A neutral V_{Al} center (site 1 of 6) in WAl3 [C2/m, No. 12] (simulation box of 32 atoms) was studied in hybrid DFT (HSE06), where its DOS near EF (about ±0.4 eV) equals 0.250 states/eV per atom. Within rev-vdW-DF2, the (100) surface plane of Pd4Ge [Cmmm, No. 65] (4.0 Å thick) (remark: doubtful: it includes the strain energy of another functional's geometry) is found to have a surface energy per unit area of 1.48 J/m^2. Within hybrid DFT (HSE06), the (110) surface plane of LaTa2Fe3 [P4/mmm, No. 123] (8.6 Å thick) is found to have a DOS near EF (about ±0.2 eV) of 0.518 states/eV per atom, a spin polarization around the Fermi energy of -8.83 % and a largest on-site spin moment of 2.783 μB. TiCrIrZn [F-43m, No. 216] was studied in hybrid DFT (HSE06), where its computed band gap Eg equals 0.00 eV. Within PET-OMat-S (machine-learned potential), AuCu2Sn3 [R-3, No. 148] is found to have a stiffness matrix element C44 of 32.97 GPa, an isotropic Poisson ratio (VRH) of 0.326, a longitudinal sound speed in the polycrystalline material of 3.649 km/s, a transverse sound velocity vt of the polycrystalline aggregate of 1.854 km/s and an elastic-constant Debye temperature TD of 224.4 K. The (11-20) surface plane of RuNiCu2 [R3m, No. 160] (5.1 Å thick) was studied in HSE03, where its computed band gap Eg equals 0.00 eV. Within DFT (PBEsol), Ti4AuGaC2 [P-6m2, No. 187] is found to have an enthalpy of formation of -0.77 eV per atom. CsTiO6I [P312, No. 149] was studied in hybrid DFT (HSE06), where its cell volume per atom equals 17.5 A^3/atom. The (010) surface plane of TiMnSb [Pnma, No. 62] (7.6 Å thick) was studied in PBEsol+DMFT, where its maximum PM-phase persistent d-shell moment equals 3.580 μB and its largest equal-time local magnetic moment of any d shell equals 3.705 μB. Mo substituting for Hf (3-fold site) in Hf5Co2Sb [Fmmm] (1 in 20) was studied in AM05 (remark: doubtful: it includes the strain energy of another functional's geometry), where its energy of substitution equals 1.16 eV. Within DFT (PBEsol), a neutral Al_{i} center in Sr2Zn7Al [P-4m2, No. 115] (simulation box of 30 atoms) (remark: doubtful: it relaxed to a cell whose proportions differ from the given one's by over 8%) is found to have a DOS near EF (about ±0.4 eV) of 0.438 states/eV per atom. Within DFT (r2SCAN), the (100) surface plane of YCuBC [P4/nmm, No. 129] (5.3 Å thick) is found to have a mean distance to the closest neighbouring atom of 1.870 Å, a slab thickness between the outermost nuclei of 3.572 Å and a minimum atomic pair distance r_min of 1.409 Å. TiNb3CN3 [R3m, No. 160] was studied in PET-MAD-S 1.6 (machine-learned potential), where its cell volume per atom equals 10.7 A^3/atom. Within HISS, a sheet of Hf2SnS6 is found to have a computed maximum bandgap in the neighbourhood of the Fermi energy of 2.141 eV and a computed HOMO-LUMO gap of 2.141 eV. Within DFT (r2SCAN), the (001) surface of rock-salt YS [Fm-3m] (13.6 Å film) is found to have a mean distance to the closest neighbouring atom of 2.716 Å, a slab thickness between the outermost nuclei of 11.48 Å and a minimum atomic pair distance r_min of 2.645 Å. Within MACE-MPA-0 (machine-learned potential), a Pd_{Pt} center in NbMo5Pt2 [P-4m2, No. 115] (substitution level 1/8) is found to have an energy of substitution of 0.79 eV. Within DFT (PBEsol), RbNaTeBr6 [P312, No. 149] is found to have an average high-frequency dielectric constant of 3.377, a n_avg (long-wavelength limit, mean over directions) of 1.838 and a linear birefringence (e-ray index minus o-ray index) of -0.091. The (110) surface plane of dimanganese arsenide [F-43m, No. 216] (3.9 Å thick) was studied in DFT (LDA) (remark: doubtful), where its electron work function equals 4.68 eV. A neutral Li_{i} center in GaAl6BN8 [F-43m, No. 216] (simulation box of 32 atoms) was studied in hybrid DFT (HSE06) (remark: doubtful), where its computed maximum bandgap in the neighbourhood of the Fermi energy equals 2.621 eV, its total spin magnetic moment of the cell equals 0.500 μB and its largest on-site spin moment equals 0.138 μB. Within optPBE-vdW, CdZn4O5 [I-4, No. 82] is found to have a computed maximum bandgap in the neighbourhood of the Fermi energy of 0.462 eV and a computed HOMO-LUMO gap of 0.462 eV. Within DFT (r2SCAN), a neutral B vacancy in ScNb2B6 [P-31m] (54-atom cell, from the pure elements) is found to have a defect formation energy of 1.74 eV. Cd substituting for Cu in BaCu2O2 [I41/amd] (1 in 12) was studied in DFT (PBEsol) (remark: doubtful: the moment doesn't fit the electron count, so bands are partly filled on this k-mesh), where its total spin magnetic moment of the cell equals 0.778 μB and its largest on-site spin moment equals 0.079 μB. Within DFT (r2SCAN), InGa2Te2Se [Cm, No. 8] is found to have an electron effective mass m* of 0.23 m_0. A Si_{In} center (4-fold site) in In3O4 [I4_1/amd, No. 141] (substitution level 1/12) was studied in DFT (PBEsol), where its DOS near EF (about ±0.4 eV) equals 0.142 states/eV per atom. Co3RhNi4Cu6 [Pm, No. 6] was studied in PET-OMat-S (machine-learned potential), where its shear modulus (VRH average) equals 72.78 GPa, its Hill Young's modulus EH equals 190.4 GPa, its maximum zone-centre phonon frequency ω_max of the modelled cell equals 285.5 cm-1, its energy relative to the composition-weighted average of Co2Ni2Cu3 and Rh2Ni2Cu3 in their R-3m forms equals 1.336 meV atom⁻¹, its isotropic Poisson ratio (VRH) equals 0.308 and its longitudinal sound speed in the polycrystalline material equals 5.325 km/s. Within DFT (PBEsol), a neutral Co_{Ni} center in Co4PtNi [Pmm2, No. 25] (simulation box of 36 atoms) is found to have a mean radial shift ⟨Δr⟩ of the defect's first neighbours (negative if inward) of -0.005 Å and a displacement d_max of the most displaced host atom of 0.011 Å. Within DFT (PBEsol), a neutral V_{Co} center (site 2 of 2) in NbWCo6 [P-6m2, No. 187] (simulation box of 24 atoms) (remark: doubtful) is found to have a total spin magnetic moment of the cell of 0.950 μB. A neutral V_{In} center (6-fold site) in MgSnIn4Se8 [R3m, No. 160] (simulation box of 28 atoms) was studied in DFT (PBEsol), where its DOS near EF (about ±0.4 eV) equals 0.158 states/eV per atom. weberite-type Ag2Te2O7 was studied in N12, where its DOS near EF (about ±0.4 eV) equals 0.324 states/eV per atom. Within DFT (r2SCAN), a neutral V_{Pb} center (next to 2 S, 1 Se and 3 Te) in Pb4SSeTe2 [P2/m, No. 10] (simulation box of 32 atoms) is found to have a mean radial shift ⟨Δr⟩ of the defect's first neighbours (negative if inward) of 0.117 Å and a displacement d_max of the most displaced host atom of 0.353 Å. An Al_{Si} center (site 1 of 4) in Ge2Si2C [Imm2, No. 44] (substitution level 1/20) was studied in HSEsol, where its DOS near EF (about ±0.4 eV) equals 0.076 states/eV per atom. Li substituting for Mg in MgLaAu4Zn2 [R-3m] (1 in 4) was studied in DFT (r2SCAN), where its DOS near EF (about ±0.4 eV) equals 0.398 states/eV per atom.